Within r²SCAN, a Zn atom (bonded to 4 O; 3.09 Å from the defect) at an O vacancy holding one H (charge +1; as H on metal; the missing O was bonded to 2 Ga and 1 Zn; nearest metals Ga at 1.8 Å, Zn at 2.0 Å, Ga at 2.7 Å, Zn at 3.1 Å and Zn at 3.6 Å) in a-InGaZnO4 (low density, 5.24 g/cc) (remark: not checked against measurements; a learned potential made the glass; without the cell's charged background, about 0.2 eV higher per unit of positive charge; with the core hole its sign may differ) is found to have an initial-state chemical shift of the Zn 1s binding energy from its mean in the defect-free film of 0.38 eV and an initial-state Zn 1s core-level binding energy shift relative to the same atom in the defect-free structure of 0.21 eV.